Calculated properties

Task: estimate the r2SCAN+rVV10 with HSE06 band edges result for Fm-3m SrS(100) on Cmc21 Ag2GeS3(100).
Answer: hole barrier from the film into the substrate 0.136 eV and electron barrier from the substrate into the film 1.93 eV